{"formula": "cubic Rh", "sg": "Fm-3m", "case": "substitutional Os solute on the Rh site at a coherent (111) twin boundary", "xc": "PBEsol on r2SCAN geometries", "remark": "not checked against measurements", "E_seg at the site nearest the fault plane, negative for binding [eV]": -0.033}
{"formula": "AlFI2 on Al/Ir-terminated IrAl(110)", "xc": "rev-vdW-DF2", "remark": "this method missed its lab check on binding energies; some starts fell apart, so it may be short-lived", "ΔG_ads (harmonic approximation, 200 °C, 10 Pa) [eV]": -1.82, "ΔG_ads (harmonic approximation, 300 °C, 10 Pa) [eV]": -1.55, "ΔG_ads (harmonic approximation, 400 °C, 10 Pa) [eV]": -1.28}
{"formula": "a-InGaZnO (In:Ga:Zn = 4:1:1)", "case": "O atom (bonded to 1 In, 1 Ga and 2 Zn; 2.91 Å from the defect) at interstitial H (charge -1; as H on metal; nearest metals In at 1.8 Å, In at 1.9 Å, Zn at 3.1 Å, In at 3.3 Å and Ga at 3.3 Å)", "xc": "HSE06 on r2SCAN geometries", "remark": "such values missed their lab check; a learned potential made the glass; usually not the lowest form at this charge", "¹⁷O quadrupolar coupling constant C_Q [MHz]": 2.83}
{"formula": "clean (100) surface of TiN", "case": "(2,4-dimethylpentadienyl)(ethylcyclopentadienyl)ruthenium adsorbed on a full inhibitor layer of butylphosphonic acid (bound by BuPO3H2 → PC4H10O3* + ½ H2; 5.6 per nm²), less one molecule per cell,, 1.78 nm² cell", "xc": "r2SCAN+rVV10", "remark": "not checked against measurements", "molecular adsorption energy (negative if bound) [eV]": -0.64}
{"formula": "a-HfO2 with a surface OH coverage of 6.7 per nm²", "case": "bis(cyclopentadienyl)dimethylhafnium adsorbed, 1.19 nm² cell", "xc": "transition-state theory on r2SCAN+rVV10", "remark": "not checked against measurements; one patch of a glass that a learned potential made", "molecular desorption activation energy from the local Arrhenius slope at 250 °C [eV]": 1.10, "log10 of the desorption prefactor of the molecularly adsorbed species in s⁻¹ at 250 °C": 17.8, "log10 k_des (k_des in s⁻¹) for desorption of the intact molecule at 150 °C": 4.6, "log10 k_des (k_des in s⁻¹) for desorption of the intact molecule at 250 °C": 7.1, "log10 k_des (k_des in s⁻¹) for desorption of the intact molecule at 350 °C": 8.8, "log10 k_des (k_des in s⁻¹) for desorption of the intact molecule at 450 °C": 10.0}
{"formula": "reaction 3 MoO2Cl2(g) + 4 CO(g) → Mo(s) + 2 MoOCl3(g) + 4 CO2(g)", "xc": "ωB97M(2) with measured sublimation enthalpies", "remark": "the same calculation in ωB97M-V missed its lab check", "enthalpy of reaction at 298 K [eV]": -1.79}
{"formula": "C at the coincidence interface of Al(111) with Al2-terminated α-Al2O3(0001)", "case": "most stable interstitial site, one solute atom per 0.83 nm², matched at 3:1 surface cells, rotated by 30°, Al2O3 strained by 2.8% and 2.8%", "xc": "r²SCAN", "remark": "not checked against measurements; an idealized interface, with no sites tried inside the Al2O3; the interface's composition is only metastable; a lower, rearranged form isn't counted", "segregation energy with respect to the interstitial solute in bulk Al (negative if bound) [eV]": -0.68}
{"formula": "PtSi", "sg": "Pnma", "case": "free-standing 0.44 nm diameter [001] nanowire, 6 atoms per repeat, as Pt3Si3", "xc": "r²SCAN", "remark": "this method missed its lab check on elements' work functions; partly reconstructed from the ideal cut; counted from a Fermi level inside its gap", "work function Φ [eV]": 4.52}
{"formula": "N at the coincidence interface of Rh(111) with Ti(0001)", "case": "most stable interstitial site, one solute atom per 1.00 nm², matched at 16:13 surface cells, rotated by 13.9°, Ti strained by 1.6% and 1.6%", "xc": "r²SCAN", "remark": "not checked against measurements; an idealized interface, with no sites tried inside the Ti; a lower, rearranged form isn't counted", "segregation energy with respect to the interstitial solute in bulk Rh (negative if bound) [eV]": -3.76}
{"formula": "gas-phase reaction SiF(NMe2)3 → Si(NMe2)3 + F", "xc": "CCSD(T)//PBE0-D3(BJ)", "bond dissociation enthalpy at 298 K [kJ/mol]": 681.4}
{"formula": "reaction Ni(CH2CHCH2)Cp(g) + SiH4(g) → NiSi(s) + CpH(g) + CH3CHCH2(g) + H2(g)", "xc": "rev-vdW-DF2", "remark": "this method missed its lab check, putting depositions too far uphill", "electronic energy of reaction [eV]": -2.19, "Gibbs free energy of reaction at 200 °C and 1 bar partial pressure of each gas [eV]": -2.74, "Gibbs free energy of reaction at 300 °C and 1 bar partial pressure of each gas [eV]": -2.87, "Gibbs free energy of reaction at 400 °C and 1 bar partial pressure of each gas [eV]": -3.01}
{"formula": "wz-ZnO:Li,Al with 16.7% Li and 16.7% Al as percentages of all cation sites", "case": "stress-free, one quasi-random Zn32Li8Al8O48 cell, single domain", "xc": "r²SCAN", "remark": "the same calculation in r2SCAN+rVV10 missed its lab check", "piezoelectric charge constant d33 [pm/V]": 12.1, "piezoelectric charge constant d31 [pm/V]": -5.6, "piezoelectric charge constant d15 [pm/V]": -11.1, "effective thin-film piezoelectric constant d33,f, clamped in plane, along c [pm/V]": 6.83}
{"formula": "gaseous Hf(GeH3)Cl3", "case": "name: trichloro(germyl)hafnium", "xc": "ωB97M-V//ωB97X-D3(BJ)", "remark": "not checked against measurements", "vertical IE [eV]": 9.72, "IP_ad [eV]": 8.98, "EA_vert [eV]": 1.05, "adiabatic electron affinity (AEA) [eV]": 1.42, "vertical photodetachment energy of the anion [eV]": 2.15}
{"formula": "the reaction Si3H8* → SiH3SiHSiH3* + H* on Ru/Si-terminated CsCl-type RuSi(110) precovered with 1.2 dmbd per nm²", "case": "1.7 nm² cell, dmbd: 2,3-dimethylbutadiene", "xc": "harmonic transition-state theory on r2SCAN+rVV10//rev-vdW-DF2", "remark": "the same calculation in rev-vdW-DF2 missed its lab check on clean surfaces' barriers; the surface itself rearranges", "log10 of the reactive uptake coefficient at 300 °C, excluding site blocking by the layer": 0.0}
{"formula": "GaAl7N8", "sg": "Cm", "case": "Ta on Al's site, an ordered alloy, on the 4b site with 4 N neighbours at a mean 1.89 Å", "xc": "DD-RSH-CAM", "remark": "spin-orbit coupling matters here, and is left out; less sure for a partly filled d or f shell", "double donor level (+/2+) above Ev [eV]": 3.81, "double donor level (+/2+) below Ec [eV]": 2.18, "donor level (0/+) above Ev [eV]": 4.52, "donor level (0/+) below Ec [eV]": 1.46}
{"formula": "near-interface oxygen vacancy in a-HfO2/a-InGa3Zn2O8", "case": "1.4 Å into the amorphous InGa3Zn2O8 from interface 1, at a site bonded to 2 Ga + 1 Hf", "xc": "r²SCAN", "remark": "one site in one model; one charge is only metastable; includes a wider rearrangement of the stack; not converged with the cell's size; a lower structure may be missing; the same calculation in HSE06 missed its lab check", "ε(+2/+1) − E_VBM, a-InGa3Zn2O8 [eV]": 3.26}